First-principles data

Ti2Rh4Ni2B(101) slab [I4/mmm], slab thickness = 4.4 Å by HSE06 → electronic DOS in a window of about ±0.2 eV centered on the Fermi energy 0.776 states/eV per atom
Sc8BiSbSe6 [Cmmm] by r2SCAN → formation energy per atom -1.57 eV/atom